Calculated properties

compound, space group, method, result
MoIrCo2, Amm2, r2SCAN, magnetization M 0.48 Bohr magnetons per atom
HfV2P, Cmcm, PBEsol, ΔHf -0.85 eV atom⁻¹